Simulation summary

Q: What does HSE06, on r2SCAN's cells give for CaMgCu2As2 (space group #166)?
A: The HSE06 gap's slope with pressure is -20.8 meV per GPa and the HSE06 gap's slope with the logarithm of the volume is 1.50 eV.

Task: estimate the HSE06, on r2SCAN's cells result for Rh2O3 (space group #167).
Answer: HSE06 gap's slope with pressure 6.7 meV per GPa and HSE06 gap's slope with the logarithm of the volume -1.67 eV